Q: What does transition-state theory on optB88-vdW//r2SCAN+rVV10 give for the reaction O-H* + Ru(chd)(CO)3 → O-Ru(CO)3(chd·H)* (Ru(chd)(CO)3 = tricarbonyl(1,3-cyclohexadiene)ruthenium) at a full inhibitor layer of acetic acid (bound by AcOH + OH* → C2H3O2* + H2O; 0.7 per nm²) on methylated amorphous SiO2 with 2.8 Si-CH3/nm² and 1.4 OH/nm² (model of SiOCH) (cell footprint 1.45 nm², gas pressure set to 10 Pa) (remark: not checked against measurements; a higher saddle may lie on the way; an unconfirmed saddle; one patch of a glass that a learned potential made; the product can fall back, so it assumes a further step that takes 1 s; the slab may have a lower form; with estimated vibrations)?
A: The base-10 logarithm of the per-site net rate in s⁻¹ at 150 °C, assuming no competing reactions is -36.5, the base-10 logarithm of the per-site net rate in s⁻¹ at 250 °C, assuming no competing reactions is -32.5 and the base-10 logarithm of the per-site net rate in s⁻¹ at 350 °C, assuming no competing reactions is -29.8.

Task: estimate the transition-state theory on r2SCAN+rVV10 result for the reaction N-[C2H6ClSi]* + MoO2Cl2 → N-MoOCl2(O[C2H6ClSi])* at a full inhibitor layer of dichlorodimethylsilane (bound by SiMe2Cl2 + H* → SiC2H6Cl* + HCl; 2.6 per nm²), less one molecule per cell, on non-crystalline Si3N4 with 4.3 surface NH2 and 4.3 surface NH per square nanometer (cell footprint 1.16 nm², gas pressure set to 10 Pa) (remark: not checked against measurements; its edge-sharing tetrahedra may be unusually reactive; one patch of a glass that a learned potential made; the slab has a lower form; with estimated vibrations).
Answer: base-10 logarithm of the per-site net rate in s⁻¹ at 250 °C, assuming no competing reactions -14.1, base-10 logarithm of the per-site net rate in s⁻¹ at 400 °C, assuming no competing reactions -11.0 and base-10 logarithm of the per-site net rate in s⁻¹ at 550 °C, assuming no competing reactions -9.5